Computed values

Sc2GeSe4 (Fd-3m) by GGA-PBEsol -> C44 9.92 GPa, Poisson's ratio (Voigt–Reuss–Hill average) 0.414, vL (polycrystal) 3.879 km/s, shear sound speed (polycrystalline) 1.486 km/s, θD^el 171.5 K
LiBGeS4 (I-4) by PET-MAD-S 1.6 (machine-learned potential) -> C44 37.84 GPa, Poisson's ratio (Voigt–Reuss–Hill average) 0.252, vL (polycrystal) 5.436 km/s, shear sound speed (polycrystalline) 3.131 km/s, θD^el 386.8 K